amorphous InGaZnO4 (cooled at 3 K/ps), Zn atom (neighbours O at 1.90, 1.92, 1.95 and 2.12 Å; nearest metal Zn at 2.82 Å; 2.53 Å from the defect) at interstitial H (charge +1; as a hydroxyl; nearest metals Zn at 2.4 Å, Zn at 2.5 Å, In at 2.6 Å, Ga at 2.9 Å and In at 3.0 Å) / r2SCAN (remark: not checked against measurements; a learned potential made the glass; includes a lasting rearrangement of the glass; without the cell's charged background, about 0.2 eV higher per unit of positive charge; with the core hole its sign may differ) / initial-state Zn 1s core-level binding energy shift relative to the Zn average in the defect-free film: 0.30 eV / ΔEB(Zn 1s, initial state) with respect to the same site in the defect-free cell: 0.32 eV